1. BiGe₂InTe₅ (#156): rev-vdW-DF2 volume 30 Å³/atom
2. SSeW (#187), +3% equibiaxial strain in (0001): GFN1-xTB (tight binding) volume 19 Å³/atom